First-principles data

Within DFT-PBEsol, Ba2ZrSnO6 (space group P4/mmm) (remark: without LO-TO splitting) is found to have a top optical phonon of 751 cm-1.
TiGeSi (space group Fdd2) (+1.5% uniaxial strain along [010]) was studied in DFT-PBE, where its density of states within about 0.2 eV of the Fermi level equals 0.378 states/eV per atom.
B₅P₃As₂ (space group #44) was studied in GFN1-xTB (tight binding), where its volume equals 12 Å³/atom.
Within DFT (LDA), the gallium aluminum nitride Ga₂AlN₃ (space group #164) (at 8 GPa) is found to have a volume of 9 Å³/atom.
Within DFT-PBEsol, SnGe6Si3 (space group Cm) (-1.2% uniaxial strain along [100]) (remark: doubtful: the gap is so narrow that the bands may be crossed or inverted) is found to have a computed band gap of 0.1 eV.
Within DFT-PBE, InCu7O4 (space group C2/m) (+0.75% biaxial strain in the (001) plane) is found to have an energy relative to the unstrained cell of 0.052 meV/atom and a mean in-plane stress, positive in tension of 0.273 GPa.
In experiments on Nb (Im-3m), the melting point is 2468 °C, or 2741 K (bcc, polycrystal, reactor grade, unalloyed). columbium was studied in DFT-PBEsol, where its density of states within about 0.2 eV of the Fermi level equals 1.488 states/eV per atom, its mean Fermi velocity equals 5.719 10⁵ m/s and its melting point equals 2614 K.
Within DFT-PBEsol, In2GaAl2P5 (space group R3m) (+1.2% uniaxial strain along [1-100]) is found to have a volume of 22 Å³/atom.